Computed values

| Compound | Space group | Method | Remark | ΔE$_{f}$ [eV per atom] |
|---|---|---|---|---|
| tetragonal Ta$_{5}$Rh$_{4}$Pd intermetallic | #123 | r2SCAN meta-GGA | - | -0.45 |
| Y7Ir2Te2 | Imm2 | GGA-PBEsol | - | -0.93 |
| hexagonal YAuSi (yttrium gold silicide) | #186 | DFT-LDA | doubtful: it includes the strain energy of another functional's geometry | -0.90 |
| NpSeO5 | P21/m | r2SCAN+D3(BJ) | - | -2.04 |
| AgBC4PN3 | R3m | HSE06 hybrid DFT | - | 0.43 |
| monoclinic Co$_{5}$PtAl$_{8}$ intermetallic | #10 | GAM | doubtful: it includes the strain energy of another functional's geometry | -0.27 |
| monoclinic La$_{4}$PdPSeS | #10 | BLYP | - | -1.70 |
| hexagonal BaAg$_{2}$Al intermetallic | #194 | HSE06 hybrid DFT | doubtful: it includes the strain energy of another functional's geometry | -0.24 |